DFT results

formula	symmetry	theory	computed band gap [eV]
orthorhombic Ca2Cu5N3	Pmm2	r²SCAN	0.00
orthorhombic KAuO2	Pmmm	HSE06	2.87
cubic LiAt	Fm-3m	r²SCAN	3.53
rhombohedral Rb2SrMn4P4	R-3m	HSE06	0.00